Simulation summary

3C-SiC (F-43m) with B on 1.56% of the Si sites (7.6×10²⁰ cm⁻³), periodic array of neutral dopants, at the undoped r2SCAN lattice, no spin-orbit coupling
functional: HSE06 on r2SCAN geometries
remark: this method missed its lab check
optical effective mass of the undoped host at the same hole concentration in the rigid-band approximation: 0.665 m_0
ħω_p (unscreened, undoped host in the RBA, equal hole density): 1.25 eV

am-In₂O₃, In atom (bonded to 6 O; 3.48 Å from the defect) at interstitial H (charge -1; as H on metal; nearest metals In at 1.8 Å, In at 2.0 Å, In at 3.1 Å, In at 3.2 Å and In at 3.2 Å)
functional: r²SCAN
remark: such values missed their lab check, which had only other elements; a learned potential made the glass; usually not the lowest form at this charge
indium-115 quadrupolar coupling C_Q: 167 MHz
asymmetry parameter of the nuclear quadrupole interaction: 0.40

InGaZnO₄ in P2/m, defect pair of a vacant indium site and tungsten substituting for indium, Ga and Zn ordered in rows, charge -1, spin 1/2, on the In site with 6 O at a mean 2.19 Å and the In site with 6 O at a mean 2.19 Å, about C1 symmetry, nucleus: In with 6 O at 2.15 to 2.25 Å, 3.35 Å from the atom with the most spin
functional: PBEsol on HSE06 geometries
remark: sensitive to the k-mesh
¹¹⁵In nuclear quadrupole coupling constant: 146 MHz
Voronoi atomic spin population ρ: 0.026 electrons

monoclinic HfO2 in P21/c, Al on Hf's site next to Y on Hf's site, charge -1, spin 1/2, about C1 symmetry, nucleus: Hf with 7 O at 2.02 to 2.31 Å, 2.14 Å from the atom with the most spin
functional: DD-PBE0 on HSE06 geometries
remark: this charge is never the stable one
Voronoi atomic spin population ρ: -0.016 electrons

a-In–Ga–Zn–O with cation ratio In:Ga:Zn = 1:4:1, Ga atom (bonded to 6 O; 3.30 Å from the defect) at interstitial H (charge -1; as H on metal; nearest metals Ga at 1.6 Å, Ga at 1.6 Å, Ga at 2.5 Å, Ga at 3.1 Å and Ga at 3.3 Å)
functional: HSE06 on r2SCAN geometries
remark: such values missed their lab check; a learned potential made the glass; usually not the lowest form at this charge; includes a lasting rearrangement of the glass
⁷¹Ga quadrupole coupling C_Q (eQV_zz/h): -12.7 MHz

the aqueous oxidation of the In-Sb bond of InCl2(H2O)-SbH2 (a cluster model of InSb) by H2O2, 3 further explicit waters, etchant at 1 mol/L, multistep oxidation
functional: LC-ωPBE-D3(BJ)/SMD//B3LYP-D4
remark: this method missed its lab check; the change with temperature is unreliable; the metal has fewer neighbors than in many solids, so may react far more easily than its film; the metal may hold too few waters; ωB97M-V's barriers on metals are below measured ones
log10(k_Eyring/s⁻¹) per bond at 80 °C with 1 mol/L etchant: -9.7

Si vacancy with added 2 H near the interface of HfO2/SiO2 on Si0.75Ge0.25(001) strained to Si, depth 3.1 Å in Si₀.₇₅Ge₀.₂₅ from interface 1, upper Si₀.₇₅Ge₀.₂₅(001)/SiO₂ interface
functional: HSE06
remark: one site in one model; a nearby site is lower; a lower state of another sort isn't counted; not checked against measurements
binding energy of 2 H relative to free atoms (positive = bound), in charge state -1 before and after: 6.04 eV

c-ZrO₂ (111) slab in vacuum (Fm-3m, 5 cation layers), after adsorption of 1 HF per 45 Å² on each of the two surfaces
functional: LDA on r2SCAN+rVV10 geometries
remark: not checked against measurements
bulk energy of the parent phase with respect to monoclinic P21/c bulk: 94.9 meV per cation

amorphous In-Ga oxide (In:Ga = 1:2), Ga atom (bonded to 4 O; 3.63 Å from the defect) at an O vacancy holding one H (charge -1; as H on metal; the missing O was bonded to 2 Ga; nearest metals Ga at 1.4 Å, Ga at 1.7 Å, Ga at 2.6 Å, In at 2.9 Å and In at 3.5 Å)
functional: r²SCAN
remark: such values missed their lab check; a learned potential made the glass; metals trap two of the electrons, and in HSE06 such forms are almost never as stable as charge +1
⁷¹Ga quadrupole coupling C_Q (eQV_zz/h): 20.5 MHz
asymmetry parameter of the nuclear quadrupole interaction: 0.34

gaseous SiH2Br, name: bromosilyl radical
functional: binary-encounter-Bethe (BEB) theory on G0W0 levels//ωB97X-D3(BJ)
remark: not checked against measurements
energy of the electron-impact ionisation cross-section maximum: 58 eV

α-Ga₂O₃ (R-3c) with Ti at 3.12% of the Ga positions and a dopant density of 1.3 × 10²¹ /cm³, periodic array of neutral dopants, at the undoped r2SCAN lattice, site symmetry 1
functional: r²SCAN
remark: not checked against measurements; another form is close in energy, and other methods may prefer it
average first-shell distance around titanium: 2.036 Å
shortest bond length around Ti: 1.930 Å
longest Ti nearest-neighbor bond length: 2.102 Å
displacement of the Ti atom from its ideal lattice site: 0.04 Å
total magnetic moment per dopant: 0.93 μ_B
average distance from the original host atom to its nearest neighbors before substitution: 1.999 Å

clean TiN(100) surface, C atom (in C4H10N; bonded to 2 H, N and C; one of 2 alike) of the adsorbed product of the step SiH2(NEt2)2 → SiH2(NEt2)* + NEt2*, surface coverage 0.86 nm⁻²
functional: r2SCAN+rVV10
remark: the program warned about the relaxation's electronic state; the product may have lower forms
length of the C–H bond: 1.10 Å
length of the C–N bond: 1.45 Å
r(C-C): 1.53 Å
vertical position with respect to the top non-H surface atom prior to adsorption: 2.9 Å

gaseous MoCl4I, name: tetrachloroiodomolybdenum
functional: binary-encounter-Bethe (BEB) theory on G0W0 levels//ωB97X-D3(BJ)
remark: not checked against measurements
σ_max (total electron-impact ionization): 24.1 Å²
energy of the electron-impact ionisation cross-section maximum: 65 eV

wurtzite GaN with Zn on 16.7% of the cation sites and Si on 16.7% of the cation sites, (0001) film at 0% biaxial strain, one quasi-random Ga32Zn8Si8N48 cell, lowest unconstrained path found for polarization reversal in 48 formula units
functional: r²SCAN
remark: not checked against measurements
energy barrier to polarisation reversal, ΔE_b: 108.9 meV per formula unit

Pd₂Si in P6̄2m, self-supporting film (orientation (101̄0), thickness 1.68 nm), 21 atomic layers thick, terminated on each side by Pd 0.34 Å above the next Si plane before relaxation, current in the [12̄10] direction at 300 K
functional: RPBE on rescaled r2SCAN geometries
remark: not checked against measurements
conductance per unit width in the ballistic limit (Fermi energy shifted by -0.2 eV): 7.90 G₀/nm
conductance per unit width in the ballistic limit (Fermi energy shifted by -0.1 eV): 6.38 G₀/nm
conductance per unit width in the ballistic limit (Fermi energy shifted by +0.1 eV): 6.56 G₀/nm
conductance per unit width in the ballistic limit (Fermi energy shifted by +0.2 eV): 6.61 G₀/nm

amorphous In-Ga-Zn oxide (In:Ga:Zn = 2:1:1), Ga atom (bonded to 5 O; 3.91 Å from the defect) at an O vacancy holding one H (charge +1; as H on metal; the missing O was bonded to 3 In and 1 Zn; nearest metals In at 2.0 Å, Zn at 2.0 Å, In at 2.3 Å, In at 2.4 Å and Ga at 3.2 Å)
functional: r²SCAN
remark: not checked against measurements; a learned potential made the glass; without the cell's charged background, about 0.2 eV higher per unit of positive charge; with the core hole its sign may differ
Ga 1s XPS binding energy shift (initial-state approximation) referenced to the mean of all Ga sites in the defect-free film: 0.01 eV
Ga 1s BE shift (initial state only, same atom, defective minus pristine): 0.26 eV